First-principles data

Task: estimate the PET-OMAD-S+D3(BJ) (machine-learned potential) result for Mg5ZnAl4N8 (P1) (remark: doubtful: the cell and its end members may not have kept one structure).
Answer: formation energy referenced to the C2/c phases of Mg$_3$Al$_2$N$_4$ and Zn$_3$Al$_2$N$_4$ 7.856 meV/atom